Computed values

With SevenNet-0 (machine-learned potential), we obtain for PbMg (No. 123) (+3.6% biaxial strain in (001), no Poisson relaxation) (remark: doubtful: it relaxed to a cell whose proportions differ from the given one's by over 8%) a minimum optical phonon frequency ω_min at the Γ point (imaginary modes negative) of 91.42 cm^-1.